Simulation summary

- OH-covered a-SiO2 with 4.1 OH sites per nm², reaction (O)2Si(SiCl3)Cl* + H2O → (O)2Si(SiCl3)(OH)* + HCl (co-reactant's ligand exchange; following O-H* + Si2Cl6 → O-Si(SiCl3)Cl2* + HCl and then O-H* + O-Si(SiCl3)Cl2* → (O)2Si(SiCl3)Cl* + HCl; the grafted Si is bonded to two O of the surface; SiCl3 = trichlorosilyl), 1.45 nm² supercell: r2SCAN+rVV10 (remark: one patch of a glass that a learned potential made) equilibrium length of the product's newly created Si-O bond 1.61 Å